Simulation summary

pristine CoSi2(111) terminated by a complete Si–Co–Si triple layer, C atom (bonded to 2 O and C) of intact adsorbed acetic acid, adsorption density 0.91 nm⁻² by r2SCAN+rVV10 (remark: at best metastable, as a reacted form is lower) -> minimum C–O bond length 1.26 angstrom, C-O bond length (max) 1.28 angstrom, d(C–C) 1.48 angstrom, height z (z = 0 at the top heavy atom of the adsorbate-free surface) 2.7 angstrom
2H-WSe2, tin dopant on a tungsten site by HSE06 -> distance between Sn and its nearest neighbor Se in the +1 charge state 2.63 angstrom, distance of the Sn atom from the lattice site, charge +1 0.10 angstrom, distance between Sn and its nearest neighbor Se in the 0 charge state 2.63 angstrom, distance of the Sn atom from the lattice site, charge 0 0.06 angstrom, distance between Sn and its nearest neighbor Se in the -1 charge state 2.60 angstrom, distance of the Sn atom from the lattice site, charge -1 0.17 angstrom
clean W(110) surface, reaction Mo(NMe2)4 → C8H23MoN4* + H* (by C-H scission; Mo(NMe2)4 = tetrakis(dimethylamido)molybdenum) at a full inhibitor layer of acetylacetone (enol) (bound by Hacac → C5H7O2* + ½ H2; 2.7 per nm²), 1.48 nm² surface unit cell by r2SCAN+rVV10 -> reacting C-H distance at the transition state 1.64 angstrom, reacting H-W distance at the transition state 1.94 angstrom, reacting C-W distance at the transition state 3.01 angstrom
atomic Cl adsorbed on α-cristobalite SiO2(101) with 4.9 OCH3 per nm², coverage 0.61 per nm², reacted: CH3Cl (with CH3 from the surface, unbound) by HSE06-D3//r2SCAN+rVV10 (remark: not checked against measurements; other products may be lower) -> reactive adsorption energy relative to the gas-phase molecule (negative = exothermic) -0.86 eV
splitting of a free FeI2(CO)4 molecule into neutral FeI(CO)4 and I fragments by ωB97M-V//ωB97X-D3(BJ) (remark: not checked against measurements) -> energy required to break the bond at T = 0 K 1.72 eV
amorphous InGaZnO_x (In/Ga/Zn molar ratio 4/2/3), O atom (bonded to 1 In, 1 Ga and 1 Zn; 3.80 Å from the defect) at interstitial H (charge -1; as H on metal; nearest metals In at 2.0 Å, In at 2.0 Å, In at 2.3 Å, Zn at 3.0 Å and Zn at 3.0 Å) by HSE06 on r2SCAN geometries (remark: such values missed their lab check; a learned potential made the glass; usually not the lowest form at this charge; includes a lasting rearrangement of the glass) -> ¹⁷O quadrupolar coupling constant C_Q 4.83 MHz
Cl-for-Al substitution at the CSL interface of RuAl(110) and TiN(111) (N-terminated), interfacial solute density of one atom per 1.64 nm², 13:21 surface cells in coincidence at 11.3°, TiN side strained by 1.7% and -1.2% by RPBE (remark: the same calculation in r2SCAN missed its lab check; an idealized interface, with no sites tried inside the TiN) -> Rice-Wang ΔW_sep per solute, solute retained on the cleaved RuAl surface (< 0 embrittling) -2.41 eV
amorphous InGaZnO_x (In/Ga/Zn molar ratio 5/1/6), In atom (bonded to 5 O; 3.29 Å from the defect) at interstitial H (charge +1; as a hydroxyl; nearest metals Zn at 2.5 Å, Zn at 2.6 Å, In at 2.7 Å, In at 3.0 Å and Zn at 3.3 Å) by r²SCAN (remark: not checked against measurements; a learned potential made the glass; without the cell's charged background, about 0.2 eV higher per unit of positive charge; with the core hole its sign may differ) -> initial-state In 1s core-level shift (CLS) from the mean In binding energy in the defect-free film -0.02 eV, ΔEB(In 1s, initial state) with respect to the same site in the defect-free cell 0.08 eV
otherwise H-passivated Si(001)-2×1 surface, reaction SiH2Cl* → SiH* + HCl(g) (elimination from an adsorbed fragment; the group's Cl leaves with one of its own H atoms) at the two atoms of one dimer (Si-SiH2Cl and Si-H), surface cell area 2.36 nm² by r2SCAN+rVV10 (remark: not checked against measurements) -> ΔE to the non-interacting products (reaction energy) 2.86 eV, ΔE(ads. products), pre-desorption reaction energy 2.61 eV, desorption energy of the gaseous product 0.25 eV
OH-terminated m-HfO2(-111) (terminal OH: 2.3 nm⁻², bridging OH: 2.3 nm⁻²), surface Hf atom (bonded to 6 O, and to Se of the adsorbate; 1.7 Å below the adsorbate-free surface's top heavy atom) beside reacted H2Se (split into HSe (on Hf) and H (on O)), adsorption density 0.76 nm⁻² by PBEsol ΔSCF on r2SCAN+rVV10 geometries (remark: its lab check passed, but had no case like this; its calibration, in a metal, may not carry over; other products may be lower; less sure for a transition metal in a compound) -> hafnium 4f7/2 ionisation energy referred to the adsorbate-free surface's vacuum level after calibration against a single measured line 20.95 eV
gaseous LaCl3(AsH3) by PBE0-D3(BJ) -> dipole moment μ 1.27 D, HOMO level -8.59 eV, calculated HOMO–LUMO gap 6.89 eV, vibrational zero-point energy 69.6 kJ mol⁻¹, molar entropy under standard conditions of pressure, 298 K 445 J/(mol K), harmonic vibrational frequency of the most intense IR band 315 cm⁻¹
Pt(MeCp)Me3 adsorbed on bare monoclinic ZrO2(-111), coverage 0.75 per nm², intact by HSE06-D3//r2SCAN+rVV10 (remark: not checked against measurements) -> ΔE_ads (negative means binding) -1.31 eV